We ran r2SCAN on tetragonal La₂AgZn₄Ga₃ intermetallic (P4̄m2, #115) and found that its unscreened plasma frequency is 4.50 eV, its rms Fermi velocity ⟨v_F²⟩^(1/2) is 6.64 ×10⁵ m/s, its product of resistivity and mean free path is 16.8 ×10⁻¹⁶ Ω m², its min. plasma freq. is 4.15 eV, its largest principal value of ωp is 4.66 eV and its product of bulk resistivity and mean free path (ρ0λ) along the optimal axis is 14.9 ×10⁻¹⁶ Ω m².
We ran r2SCAN on Ba2PdAg3 (Fmmm) and found that its unscreened plasma frequency is 3.73 eV, its rms Fermi velocity ⟨v_F²⟩^(1/2) is 6.34 ×10⁵ m/s, its product of resistivity and mean free path is 23.7 ×10⁻¹⁶ Ω m², its min. plasma freq. is 2.99 eV, its largest principal value of ωp is 4.13 eV and its product of bulk resistivity and mean free path (ρ0λ) along the optimal axis is 19.1 ×10⁻¹⁶ Ω m².
We ran r2SCAN on rhombohedral LaMg₂AgAu₄ intermetallic (R3̄m, #166) and found that its unscreened plasma frequency is 4.76 eV, its rms Fermi velocity ⟨v_F²⟩^(1/2) is 6.58 ×10⁵ m/s, its product of resistivity and mean free path is 15.7 ×10⁻¹⁶ Ω m², its min. plasma freq. is 3.63 eV, its largest principal value of ωp is 5.24 eV and its product of bulk resistivity and mean free path (ρ0λ) along the optimal axis is 13.5 ×10⁻¹⁶ Ω m².
We ran r2SCAN on orthorhombic Mg₅Au₂ intermetallic (Ibam, #72) and found that its unscreened plasma frequency is 6.46 eV, its rms Fermi velocity ⟨v_F²⟩^(1/2) is 9.32 ×10⁵ m/s, its product of resistivity and mean free path is 11.7 ×10⁻¹⁶ Ω m², its min. plasma freq. is 6.21 eV, its largest principal value of ωp is 6.71 eV and its product of bulk resistivity and mean free path (ρ0λ) along the optimal axis is 10.8 ×10⁻¹⁶ Ω m².
When orthorhombic Sr₃Au₂Zn intermetallic (Pnma, #62) is calculated with r2SCAN, the unscreened plasma frequency is 2.23 eV, the rms Fermi velocity ⟨v_F²⟩^(1/2) is 3.17 ×10⁵ m/s, the product of resistivity and mean free path is 35.1 ×10⁻¹⁶ Ω m², the min. plasma freq. is 1.66 eV, the largest principal value of ωp is 3.01 eV and the product of bulk resistivity and mean free path (ρ0λ) along the optimal axis is 23.1 ×10⁻¹⁶ Ω m².
When orthorhombic Mg₅Ga₆ intermetallic (Cmmm, #65) is calculated with r2SCAN, the unscreened plasma frequency is 6.03 eV, the rms Fermi velocity ⟨v_F²⟩^(1/2) is 10.6 ×10⁵ m/s, the product of resistivity and mean free path is 15.1 ×10⁻¹⁶ Ω m², the min. plasma freq. is 3.16 eV, the largest principal value of ωp is 8.05 eV and the product of bulk resistivity and mean free path (ρ0λ) along the optimal axis is 9.24 ×10⁻¹⁶ Ω m².
When tetragonal barium gold germanide BaAu₂Ge (I4̄m2, #119) is calculated with r2SCAN, the unscreened plasma frequency is 2.51 eV, the rms Fermi velocity ⟨v_F²⟩^(1/2) is 4.30 ×10⁵ m/s, the product of resistivity and mean free path is 35.6 ×10⁻¹⁶ Ω m², the min. plasma freq. is 2.31 eV, the largest principal value of ωp is 2.86 eV and the product of bulk resistivity and mean free path (ρ0λ) along the optimal axis is 33.3 ×10⁻¹⁶ Ω m².
When monoclinic yttrium cobalt selenide Y₆CoSe₅ (C2/m, #12) is calculated with r2SCAN, the unscreened plasma frequency is 1.34 eV, the rms Fermi velocity ⟨v_F²⟩^(1/2) is 2.10 ×10⁵ m/s, the product of resistivity and mean free path is 60.8 ×10⁻¹⁶ Ω m², the min. plasma freq. is 1.22 eV, the largest principal value of ωp is 1.44 eV and the product of bulk resistivity and mean free path (ρ0λ) along the optimal axis is 53.5 ×10⁻¹⁶ Ω m².
We ran r2SCAN on tetragonal SrPd₂Sn₂ intermetallic (I4/mmm, #139) and found that its unscreened plasma frequency is 5.41 eV, its rms Fermi velocity ⟨v_F²⟩^(1/2) is 7.16 ×10⁵ m/s, its product of resistivity and mean free path is 12.5 ×10⁻¹⁶ Ω m², its min. plasma freq. is 5.33 eV, its largest principal value of ωp is 5.55 eV and its product of bulk resistivity and mean free path (ρ0λ) along the optimal axis is 12.1 ×10⁻¹⁶ Ω m².
We ran r2SCAN on orthorhombic lanthanum palladium silicide LaPdSi₂ (Cmcm, #63) and found that its unscreened plasma frequency is 4.42 eV, its rms Fermi velocity ⟨v_F²⟩^(1/2) is 6.30 ×10⁵ m/s, its product of resistivity and mean free path is 17.0 ×10⁻¹⁶ Ω m², its min. plasma freq. is 3.42 eV, its largest principal value of ωp is 4.91 eV and its product of bulk resistivity and mean free path (ρ0λ) along the optimal axis is 14.3 ×10⁻¹⁶ Ω m².
When monoclinic La₄Bi₂N₂Se (C2/m, #12) is calculated with r2SCAN+rVV10, the unscreened plasma frequency is 1.97 eV, the rms Fermi velocity ⟨v_F²⟩^(1/2) is 4.33 ×10⁵ m/s, the product of resistivity and mean free path is 59.6 ×10⁻¹⁶ Ω m², the min. plasma freq. is 0.72 eV, the largest principal value of ωp is 2.49 eV and the product of bulk resistivity and mean free path (ρ0λ) along the optimal axis is 39.6 ×10⁻¹⁶ Ω m².
We ran r2SCAN on hexagonal CaMg₃Cu₂ intermetallic (P6/mmm, #191) and found that its unscreened plasma frequency is 5.82 eV, its rms Fermi velocity ⟨v_F²⟩^(1/2) is 8.21 ×10⁵ m/s, its product of resistivity and mean free path is 13.1 ×10⁻¹⁶ Ω m², its min. plasma freq. is 5.08 eV, its largest principal value of ωp is 7.07 eV and its product of bulk resistivity and mean free path (ρ0λ) along the optimal axis is 9.58 ×10⁻¹⁶ Ω m².
When orthorhombic Ta₃Ru intermetallic (Cmcm, #63) is calculated with r2SCAN, the unscreened plasma frequency is 4.80 eV, the rms Fermi velocity ⟨v_F²⟩^(1/2) is 5.57 ×10⁵ m/s, the product of resistivity and mean free path is 13.0 ×10⁻¹⁶ Ω m², the min. plasma freq. is 4.20 eV, the largest principal value of ωp is 5.18 eV and the product of bulk resistivity and mean free path (ρ0λ) along the optimal axis is 11.3 ×10⁻¹⁶ Ω m².
When ScIr2 (P63/mmc) is calculated with r2SCAN, the unscreened plasma frequency is 2.10 eV, the rms Fermi velocity ⟨v_F²⟩^(1/2) is 2.88 ×10⁵ m/s, the product of resistivity and mean free path is 35.9 ×10⁻¹⁶ Ω m², the min. plasma freq. is 1.57 eV, the largest principal value of ωp is 2.88 eV and the product of bulk resistivity and mean free path (ρ0λ) along the optimal axis is 22.0 ×10⁻¹⁶ Ω m².
We ran r2SCAN on hexagonal U₂Co₃Al intermetallic (P6₃/mmc, #194) and found that its unscreened plasma frequency is 2.47 eV, its rms Fermi velocity ⟨v_F²⟩^(1/2) is 1.87 ×10⁵ m/s, its product of resistivity and mean free path is 17.3 ×10⁻¹⁶ Ω m², its min. plasma freq. is 1.58 eV, its largest principal value of ωp is 3.66 eV and its product of bulk resistivity and mean free path (ρ0λ) along the optimal axis is 9.04 ×10⁻¹⁶ Ω m².
We ran r2SCAN on orthorhombic lanthanum nickel phosphide La₃Ni₆P₅ (Pmmn, #59) and found that its unscreened plasma frequency is 2.57 eV, its rms Fermi velocity ⟨v_F²⟩^(1/2) is 2.44 ×10⁵ m/s, its product of resistivity and mean free path is 19.7 ×10⁻¹⁶ Ω m², its min. plasma freq. is 1.73 eV, its largest principal value of ωp is 3.28 eV and its product of bulk resistivity and mean free path (ρ0λ) along the optimal axis is 13.5 ×10⁻¹⁶ Ω m².
We ran r2SCAN on SrRh3Ge2 (P6/mmm) and found that its unscreened plasma frequency is 4.71 eV, its rms Fermi velocity ⟨v_F²⟩^(1/2) is 6.55 ×10⁵ m/s, its product of resistivity and mean free path is 15.9 ×10⁻¹⁶ Ω m², its min. plasma freq. is 2.80 eV, its largest principal value of ωp is 7.14 eV and its product of bulk resistivity and mean free path (ρ0λ) along the optimal axis is 7.57 ×10⁻¹⁶ Ω m².
We ran r2SCAN on tetragonal La₆AgAl intermetallic (I4/mmm, #139) and found that its unscreened plasma frequency is 2.97 eV, its rms Fermi velocity ⟨v_F²⟩^(1/2) is 3.37 ×10⁵ m/s, its product of resistivity and mean free path is 20.1 ×10⁻¹⁶ Ω m², its min. plasma freq. is 2.77 eV, its largest principal value of ωp is 3.07 eV and its product of bulk resistivity and mean free path (ρ0λ) along the optimal axis is 18.3 ×10⁻¹⁶ Ω m².
When KSrReH9 (Pnma) is calculated with r2SCAN, the unscreened plasma frequency is 1.01 eV, the rms Fermi velocity ⟨v_F²⟩^(1/2) is 1.94 ×10⁵ m/s, the product of resistivity and mean free path is 99.1 ×10⁻¹⁶ Ω m², the min. plasma freq. is 0.66 eV, the largest principal value of ωp is 1.46 eV and the product of bulk resistivity and mean free path (ρ0λ) along the optimal axis is 48.6 ×10⁻¹⁶ Ω m².
We ran r2SCAN+rVV10 on monoclinic strontium yttrium selenide SrY₅Se₆ (C2/m, #12) and found that its unscreened plasma frequency is 4.55 eV, its rms Fermi velocity ⟨v_F²⟩^(1/2) is 6.63 ×10⁵ m/s, its product of resistivity and mean free path is 16.9 ×10⁻¹⁶ Ω m², its min. plasma freq. is 4.07 eV, its largest principal value of ωp is 5.01 eV and its product of bulk resistivity and mean free path (ρ0λ) along the optimal axis is 14.3 ×10⁻¹⁶ Ω m².
When trigonal yttrium zirconium silicide Y₄ZrSi₃ (P3̄1m, #162) is calculated with r2SCAN, the unscreened plasma frequency is 2.08 eV, the rms Fermi velocity ⟨v_F²⟩^(1/2) is 2.80 ×10⁵ m/s, the product of resistivity and mean free path is 34.4 ×10⁻¹⁶ Ω m², the min. plasma freq. is 1.82 eV, the largest principal value of ωp is 2.21 eV and the product of bulk resistivity and mean free path (ρ0λ) along the optimal axis is 30.9 ×10⁻¹⁶ Ω m².
We ran r2SCAN on hexagonal Mg₃CuAg₂In₃ intermetallic (P6̄2m, #189) and found that its unscreened plasma frequency is 6.09 eV, its rms Fermi velocity ⟨v_F²⟩^(1/2) is 9.44 ×10⁵ m/s, its product of resistivity and mean free path is 13.6 ×10⁻¹⁶ Ω m², its min. plasma freq. is 5.78 eV, its largest principal value of ωp is 6.66 eV and its product of bulk resistivity and mean free path (ρ0λ) along the optimal axis is 11.6 ×10⁻¹⁶ Ω m².
We ran r2SCAN on Fe2Ni8Pd (C2/m) and found that its unscreened plasma frequency is 5.29 eV, its rms Fermi velocity ⟨v_F²⟩^(1/2) is 3.85 ×10⁵ m/s, its product of resistivity and mean free path is 10.4 ×10⁻¹⁶ Ω m², its min. plasma freq. is 5.07 eV, its largest principal value of ωp is 5.56 eV and its product of bulk resistivity and mean free path (ρ0λ) along the optimal axis is 9.62 ×10⁻¹⁶ Ω m².
We ran r2SCAN+U on monoclinic VSbO₂ (C2/m, #12) and found that its unscreened plasma frequency is 6.30 eV, its rms Fermi velocity ⟨v_F²⟩^(1/2) is 8.53 ×10⁵ m/s, its product of resistivity and mean free path is 14.1 ×10⁻¹⁶ Ω m², its min. plasma freq. is 1.33 eV, its largest principal value of ωp is 7.69 eV and its product of bulk resistivity and mean free path (ρ0λ) along the optimal axis is 9.68 ×10⁻¹⁶ Ω m².